Within r2SCAN meta-GGA, Mg2Rh3Al5 in R-3m is found to have a ΔHf of -0.7 eV per atom. ordered NiTa0.25Nb0.75SbO6 in P2 was studied in r2SCAN+U, where its atomic volume equals 11 A^3/atom. Within r2SCAN meta-GGA, Rb2WO2F4 in Cm (temperature: 300) is found to have a lattice thermal conductivity along [001] at room temperature obtained by solving the BTE with r2SCAN force constants of 0.63 W/(m·K). rosiaite-type CaSb2O6 (temperature: 300, carriers: electrons, doping: 19) was studied in AMSET in r2SCAN with spin-orbit coupling, where its AMSET electron drift mobility at room temperature equals 69 cm² V⁻¹ s⁻¹, its Seebeck coefficient calculated with AMSET at room temperature and an electron concentration of 10¹⁹ cm⁻³ equals -164 μV/K and its AMSET-calculated power factor (PF) at room temperature, maximised over electron concentration equals 3.3 μW/(cm K²). HfOS in P213 was studied in r2SCAN+rVV10 (remark: with a line 68% as strong at 255 cm⁻¹), where its dominant Raman peak position (120–400 cm⁻¹ window) equals 319 cm-1. Cs2PaUO6 in Fm-3m was studied in r2SCAN meta-GGA, where its ΔHf equals -3.2 eV per atom. Within r2SCAN meta-GGA, a (110) slab of BaW6Br3Cl11 in P1 is found to have a specific surface energy of 0.1 J/m^2. BeSnTe2 in I-42d was studied in HSE06+D3, where its net magnetic moment μ equals 0.0 μ_B/atom. The (31-1) surface of Sc2Tc2C3 in C2/m was studied in r2SCAN meta-GGA, where its work function Φ equals 3.8 eV. CuP3 in Im-3 was studied in r2SCAN meta-GGA, where its ΔHf equals 0.0 eV per atom. ordered PtHg0.25Zn0.75 in P4/nmm was studied in r2SCAN meta-GGA, where its net magnetic moment μ equals 0.0 μ_B/atom. DyLuNi3P3O in P4/nmm was studied in r2SCAN meta-GGA, where its density equals 8.24 g cm⁻³, its formation energy ΔEcp relative to the most competing phases equals 35 meV/atom and its electronic density of states at the Fermi level N(EF) equals 0.44 per eV per atom. Within DFT (PBEsol), CsSmHgTe3 in Cmcm is found to have a Hubbard-I promotion energy of an f electron into empty conduction states of 6.9 eV. Within Boltzmann equation in PET-MAD, on a structure that the potential relaxed and DFT didn't, YAlTeO6 in P312 (temperature: 300) is found to have a MLIP-BTE ⟨κ_lat⟩ at room temperature of 12.73 W/(m·K), a largest principal value of the lattice thermal conductivity tensor at room temperature (machine learning interatomic potential, phonon BTE) of 13.49 W/(m·K), a smallest eigenvalue of κ_lat (ML potential, phonon BTE, T = 300 K) of 11.21 W/(m·K), a max-to-min anisotropy ratio of the phonon thermal conductivity at room temperature from BTE calculations with a machine-learned force field of 1.20, an average isotopically pure lattice thermal conductivity at room temperature (BTE, machine-learning potential) of 12.87 W/(m·K) and an average fractional linewidth Γ/ω at room temperature from the phonon BTE with an ML potential of 0.88 %. L10 PdZn in P4/mmm (spin-orbit: if heavy) was studied in r2SCAN meta-GGA, where its phonon contribution to the resistivity at room temperature along the best-conducting axis equals 2.70 uOhm cm, its ρ_max/ρ_min over crystal directions equals 1.85, its phonon contribution to the resistivity at 77 K from Ziman's formula with the r2SCAN functional and any spin-orbit coupling (SOC) correction equals 0.71 uOhm cm, its temperature coefficient of the phonon-limited resistivity at room temperature (r2SCAN, with any spin-orbit correction) equals 0.352 % per K, its Drude relaxation time at room temperature (r2SCAN, with any spin-orbit correction) equals 22.8 fs and its unscreened free-carrier plasma energy (r2SCAN meta-GGA, any SOC correction included) equals 7.43 eV. Within r2SCAN+rVV10, harmonic, RbBaP in P-421m (element: Ba) is found to have a lowest zone-centre optical mode frequency calculated with r2SCAN (negative if imaginary) of 20 cm-1, a largest vibrational wavenumber at the Brillouin-zone centre (r2SCAN, LO shift omitted) of 218 cm-1, a minimum r2SCAN phonon frequency at cell-doubling zone-boundary points (negative if imaginary) of 24 cm-1, a largest-magnitude imaginary frequency in the r2SCAN phonon spectrum (shown as negative, 0 if none) of 0 cm-1, a phonon cutoff frequency from r2SCAN of 234 cm-1 and an average phonon frequency ⟨ω⟩ calculated with r2SCAN of 102 cm-1. rock-salt MgS was studied in HSE06 hybrid DFT, where its calculated smallest direct gap equals 4.89 eV. Within linear response in r2SCAN, Nb2BC in Cmcm (spin-orbit: if heavy) is found to have a λe-ph of 0.60. Within r2SCAN meta-GGA, V4C7S8 in P-3 (wavelength: 555, thickness: 200) (remark: only rough, in a semimetal) is found to have a ratio of the second-largest to the largest principal plasma energy of 1. Ni11Ge2O16 in P-1 (temperature: 300) was studied in Boltzmann equation in the hybrid HSE06, where its mean fractional phonon linewidth ⟨Γ/ω⟩ at room temperature from HSE06 equals 1.5 % and its fraction of the lattice thermal conductivity due to wave-like tunneling at room temperature with the HSE06 hybrid functional equals 5.00 %. ScAlO3 in Pnma (temperature: 300) was studied in Boltzmann equation in PET-MAD, on a structure that the potential relaxed and DFT didn't, where its off-diagonal fraction κOD/κL at room temperature (phonon Boltzmann transport, MLFF) equals 5.88 %, its four-phonon scattering rate normalized to the total rate for heat-carrying phonons at room temperature (BTE with MLP force constants) equals 5.2 %, its phonon mean-free-path at a normalised accumulated thermal conductivity of 0.5 at room temperature (Peierls–Boltzmann equation, ML interatomic potential) equals 36.9 nm, its κL along a at room temperature (MLIP, BTE) equals 11.40 W/(m·K), its b-axis lattice thermal conductivity at room temperature (machine-learned interatomic potential, phonon BTE) equals 11.21 W/(m·K) and its c-axis phonon thermal conductivity κph at room temperature (Boltzmann transport equation, MLFF) equals 12.93 W/(m·K). rock-salt MgSe in Fm-3m was studied in HSE06 hybrid DFT (remark: without LO-TO splitting), where its highest-frequency Γ mode without LO–TO splitting equals 180 cm-1. karrooite (MgTi2O5) in Cmcm was studied in r2SCAN meta-GGA, where its calculated smallest direct gap equals 3.13 eV. In the lab, it shows a band gap of 3.4 eV (pseudobrookite). Within r2SCAN meta-GGA, RbAuO2 in Pmmm is found to have a density of 7.46 g cm⁻³, a formation energy ΔEcp relative to the most competing phases of 17 meV/atom and a cohesion energy of 3.34 eV per atom. As measured, RbAuO2 (KCuO2 type, Cmcm) has a density of 6.2 g/cm³ (X-ray diffraction).